DFT results

intermediate of the gas-phase ligand exchange Sc(N(CH3)2)3 + AlCl3 → Sc(N(CH3)2)2Cl + Al(N(CH3)2)Cl2, singlet, with both the old and the new bonds by ωB97X-D3(BJ) => distance between the Sc and N atoms whose bond is broken in the reaction 2.24 Å, MBO(Sc–N) for the bond broken during the reaction 0.42, distance between the Al and Cl atoms whose bond is broken in the reaction 2.25 Å, MBO(Al–Cl) for the bond broken during the reaction 0.70, Sc-Cl bond distance (bond that forms during the reaction) 2.54 Å, MBO of the Sc–Cl bond that forms in the reaction 0.53
tetragonal (P42/nmc) phase of ZrO2 with cation-site V on 6.25% of cation sites and anion-site N on 3.12% of anion sites, stress-free, one quasi-random Zr30V2O62N2 cell by r²SCAN+rVV10 (remark: this method missed its lab check) => ΔE relative to the polar Pca2_1 phase 2.7 meV per formula unit
rutile titanium dioxide, Ir_Ti, net spin 2 μB at charge +3 and 3 μB at charge +2 by HISS (remark: the spin is unsure; depends on the cell's size; the host also self-traps holes; such values missed their lab check) => vertical hole photoionization energy of the defect in charge state +3 1.52 eV
β-Si3N4(0001) with 6.0 NH2 and 6.0 NH per nm², reaction N-H* + TiCp(NMe2)3 → N-Ti(C5H5)(NMe2)2* + HNMe2 (first ligand exchange), 1.50 nm² cell by HSE06-D3(BJ)//r²SCAN+rVV10 (remark: not checked against measurements) => reactant Ead (negative for exothermic adsorption) -0.87 eV, energy of the separated products relative to the separated reactants -0.13 eV, overall reaction energy at the most favourable site found (isolated reactants → isolated products) -0.51 eV, ΔE (separated reactants → adsorbed products, before desorption) 0.62 eV
zinc-blende GaAs (space group F-43m), C on As's site next to a vacancy of As, net spin 0 μB at charge 0 and 1 μB at charge -1, in a metastable form at charge 0 by r2SCAN meta-GGA (remark: one charge is never the lowest (negative U)) => ΔQ (0/-1) 5.32 amu^½ Å, maximum atomic displacement between charge states 0 and -1 0.58 Å
alpha-alumina, Ga_Al–C_O complex, charge 0, spin 1, about C1 symmetry, nucleus: C with 1 Ga at 1.90 Å and 3 Al at 1.94 to 2.13 Å, part of the defect and with the most spin by PBEsol on HSE06 geometries => ¹³C Fermi contact term a 30.8 MHz, ¹³C anisotropic hyperfine parameter b (A∥ = a + 2b) -32.1 MHz, atomic spin population (Voronoi partitioning) 1.337 electrons
Si2H6 adsorbed on Si-terminated MnP-type RhSi(011) (axes b < a < c) precovered with 4.4 PF3 per nm², 1.58 nm² cell by RPBE//rev-vdW-DF2 (remark: the same calculation in rev-vdW-DF2 missed its lab check on clean surfaces; an adsorbed state may be short-lived; it binds differently on the clean surface) => adsorption energy difference from the bare surface (positive if weaker) 0.10 eV
Ir(111) with no preadsorbed species, band of the antisymmetric deformation of CH3 bonded to C (4 modes per cell) at the reacting site after the step ZnEt2 → ZnEt* + Et*, 1.0 nm² cell by rev-vdW-DF2 (remark: not checked against measurements; the product may have lower forms) => IR intensity per cell with the field normal to the surface 1.7 km/mol